## PHF<sub>2</sub> (P2<sub>1</sub>2<sub>1</sub>2<sub>1</sub>, orthorhombic)
r2SCAN+D3(BJ) results
mean atomic volume: 12 A^3/atom

## MnZnO<sub>2</sub> (P3m1, trigonal), magnetic moments reversed on every other (10-10) plane
PBEsol results
density: 5.211 g cm⁻³
average nearest-neighbor distance: 1.974 Å